DFT results

compound & symmetry & functional & result \\
\hline
Mg$_{3}$BeAl$_{3}$Si$_{2}$ & P$\bar{6}$2m & DFT (r2SCAN) & average volume per atom 16.7 Å³/atom \\
SrSnSeS & Pmm2 & r2SCAN+rVV10 & magnetization M 0.00 μB per atom \\
Sc$_{3}$Ni$_{15}$Rh$_{5}$P$_{6}$ & R3m & DFT (PBEsol) & average volume per atom 12.2 Å³/atom \\
LiBi$_{3}$O$_{4}$Br$_{2}$ & Amm2 & DFT (r2SCAN) & maximum thickness-extensional electromechanical coupling k_t² 5.6 %; d$_{33}$,max 11.1 pC/N; maximum longitudinal piezoelectric constant e$_{33}$ 0.63 C/m2; maximum longitudinal piezoelectric voltage coefficient 79.1 mV m/N; d$_{h}$ 14.2 pC/N; max. piezoelectric shear coefficient d$_{shear}$ 13.3 pC/N \\
PbICl & Pnma & r2SCAN+rVV10 & average volume per atom 30.1 Å³/atom \\
GeTe$_{2}$ & I$\bar{4}$2d & r2SCAN+rVV10 & average volume per atom 33.9 Å³/atom \\
BiSc(BO$_{3}$)$_{2}$ & R$\bar{3}$ & DFT (r2SCAN) & magnetization M 0.00 μB per atom \\
Ca$_{3}$SnS$_{4}$ & Pm$\bar{3}$m & r2SCAN+rVV10 & formation enthalpy -1.97 eV/atom \\